| crystal | space group | system | functional | remark | magnetic moment [μB per atom] |
|---|---|---|---|---|---|
| Co10TiAl | Imm2 | - | DFT (LDA) | - | 0.9 |
| BaCu3O4 | Cmmm | +3% biaxial strain in the (010) plane | DFT-HSE06 | doubtful | 0.1 |
| ilmenite-type NaMnCl3 | - | - | DFT (LDA) | - | 1.0 |
| ZrFeCo4 | F-43m | - | DFT-PBEsol | - | 1.2 |
| NbAgCo4 | F-43m | - | DFT (LDA) | doubtful | 0.4 |
| BaMn2Sb2 | I4/mmm | +2% uniaxial strain along [100] | vdW-DF-C09 | not the ground state | 1.4 |
| MgCuZn3O5 | Imm2 | - | DFT (LDA) | - | 0.1 |
| MoGaO4 | I41md | - | DFT-r2SCAN | - | 0.2 |